Simulation summary

α-quartz SiO2 (P3_221), hydrogen interstitial defect complexed with a boron-on-silicon substitution, charge +1, spin 1/2, about C1 symmetry, nucleus: O with 1 B at 1.37 Å and 1 Si at 1.63 Å, 2.38 Å from the atom with the most spin | HSE06 (remark: HSE06, which gave the structure, may spread the hole too far) | l = 1 component of the spin population in the atom's PAW sphere: 0.021 electrons